First-principles data

In5GaP6 (space group P3m1), +2% biaxial strain in the (0001) plane / r²SCAN / (0001) out-of-plane strain: -0.945 %
Ir4Cu3Al (space group I4/mmm) / GGA-PBEsol (remark: without LO-TO splitting) / highest optical phonon frequency at Γ: 338 cm-1
Pd₄Al (space group I4/m) / MS-PBEl / calculated energy gap: 0.00 eV
GaAlPSb (space group P-4m2) / PET-OMAD-S (machine-learned potential) / minimum optical phonon frequency ω_min at the Γ point (imaginary modes negative): 55.54 cm-1
Ta₂Sn₃S₃Se₇ (space group P3m1) / MS-B86bl / density of electronic states g(E) within roughly 0.4 eV on either side of the Fermi level: 0.278 states/eV per atom
YFeCd₅ (space group P4/mmm), +1.6% biaxial strain parallel to (110) / HSE (remark: not the ground state) / calculated energy gap: 0.00 eV
C₄H₁₂CuN₂O₄ (space group P2₁/c), external pressure of 1 GPa / PBEsol+D3(BJ) / CBM effective mass: 4.21 m0
SnMoSe4 (space group C2/m) / HSE / calculated energy gap: 0.00 eV
Si₂GeC₃ (space group Cm), -1.6% biaxial strain parallel to (100) / r²SCAN (remark: doubtful) / strain energy per atom: 10.66 meV/atom
IrAlCoCu (space group P3m1) / SevenNet-l3i5 (machine-learned potential) / volume: 13.0 A^3/atom
Mo₂As₂P (space group Imm2), Imm2-type order, 10% pairs of dissimilar atoms / HISS (remark: doubtful: it includes the strain energy of another functional's geometry) / energy difference ΔE with respect to the Imm2 arrangement having 30% dissimilar-atom pairs: 13.15 meV/atom
Be₂Zn₃SSe₄ (space group I-4m2) / PET-MAD-S 1.6 (machine-learned potential) / volume: 19.8 A^3/atom
CsGeO₆Br (space group P312), constrained to the CsGeO₆I lattice / MACE-MPA-0 (machine-learned potential) / G_Hill: 13.26 GPa / polycrystalline Young's modulus (Hill): 34.95 GPa / stiffness matrix element C11: 94.25 GPa / stiffness matrix element C12: 45.24 GPa / stiffness matrix element C13: 3.47 GPa / stiffness matrix element C33: 39.73 GPa
Au₁₅AgSn₄ (space group P4/mmm), constrained to the Pd₁₅AgSn₄ lattice / HISS / calculated energy gap: 0.00 eV
MgCdHfO₄ (space group Imma) / MACE-MPA-0 (machine-learned potential) / G_Hill: 50.03 GPa / polycrystalline Young's modulus (Hill): 132.8 GPa / Hill-averaged Poisson ratio: 0.327 / longitudinal sound velocity vl (polycrystalline): 5.337 km/s / polycrystalline shear wave velocity: 2.706 km/s / ΘD (elastic): 382.4 K
Pt₂CuAl (space group P2/m) / WC / density of electronic states g(E) within roughly 0.2 eV on either side of the Fermi level: 0.501 states/eV per atom / mean magnitude of the group velocity on the Fermi surface: 4.951 10⁵ m/s
GeSc₂S₂Te₂ (space group Pmm2) / TM (remark: doubtful: it includes the strain energy of another functional's geometry) / E_form: -1.05 eV per atom
SrCuTeF (space group P4/nmm) / r2SCAN+D3(BJ) / volume: 20.3 A^3/atom
Sb₅Se₄ (space group I4/m) / r²SCAN / volume: 30.2 A^3/atom
PbTaNO₂ (space group Imma) / GGA-PBEsol / E_form: -1.67 eV per atom
MnB₂SiO₆ (space group R-3) / PET-OMat-S (machine-learned potential) / G_Hill: 84.34 GPa / polycrystalline Young's modulus (Hill): 214.9 GPa / stiffness matrix element C11: 383.3 GPa / stiffness matrix element C12: 102.9 GPa / stiffness matrix element C13: 82.00 GPa / stiffness matrix element C33: 200.1 GPa
In2O, sheet / GGA-PBEsol / minimum optical phonon frequency ω_min at the Γ point (imaginary modes negative): 50.27 cm-1
Au₁₂Zn₃Sn (space group P4/mmm) / PET-OMAD-S (machine-learned potential) / minimum optical phonon frequency ω_min at the Γ point (imaginary modes negative): 17.76 cm-1
TeF₆ (space group Im-3m), external pressure of 6 GPa / HSE06+D3 / calculated smallest direct gap: 7.399 eV / stiffness matrix element C11: 145.8 GPa / stiffness matrix element C12: 11.54 GPa / stiffness matrix element C44: -6.81 GPa